First-principles data

HSE06 ΔSCF on r²SCAN geometries predicts that an O atom (neighbours Zn at 1.95 Å (which has 4 O), In at 2.05 Å (5 O), In at 2.07 Å (5 O)) in reduced-density amorphous InGaZnO4 (ρ = 5.24 g cm⁻³) (defect-free, quenched sample 1) (remark: not checked against measurements; a learned potential made the glass) has a core-level O 1s binding-energy shift (relative to its element's mean in the defect-free film) of -0.57 eV. scalar-relativistic MP2 gives the helium–platinum neutral-atom pair in isolation (lowest electronic state found, relative to the separate atoms) (remark: not checked against measurements; lacks spin-orbit coupling, which matters here) an interaction energy (2 Å apart) of 0.337 eV, an interaction energy (2.2 Å apart) of 0.195 eV, an interaction energy (2.4 Å apart) of 0.109 eV and an interaction energy (2.6 Å apart) of 0.057 eV. HSE06 ΔSCF on r²SCAN+rVV10 geometries gives an N atom (in C8H21HfN2O; bonded to 2 C and Hf) of the adsorbed product of the step O-Hf(NEt2)3* + H2O → O-Hf(NEt2)2(OH)* + HNEt2 (earlier: Hf(NEt2)4 binds at O-H and loses NEt2 as HNEt2) on (-111)-oriented monoclinic HfO2 after surface hydroxylation (2.3 × 10¹⁴ terminal and 2.3 × 10¹⁴ bridging OH groups/cm²) (coverage 0.76 per nm²) (remark: not checked against measurements; the product may have lower forms) a core-level N 1s binding-energy shift (relative to N bonded to 2 C and Hf in gaseous Hf(NEt2)4) of 0.10 eV. LAK on r²SCAN geometries gives a Ga atom (bonded to 4 O; 3.72 Å from the defect) at interstitial H (charge -1; as H on metal; nearest metals Zn at 1.6 Å, Ga at 1.8 Å, Zn at 2.8 Å, Zn at 2.9 Å and Ga at 2.9 Å) in amorphous In-Ga-Zn oxide (In:Ga:Zn = 1:3:2) (remark: such values missed their lab check; a learned potential made the glass; usually not the lowest form at this charge) a quadrupole coupling C_Q of ⁷¹Ga of -13.5 MHz.